Computed values

* the reaction CH3CH(CH3)NCH2* → CH3CH(CH3)NCH* + H* on Al-terminated NiAl(100): rev-vdW-DF2 (remark: this method missed its lab check) Ea from the adsorbed reactant 0.65 eV, energy of the activated complex relative to the reactant in the gas phase -2.10 eV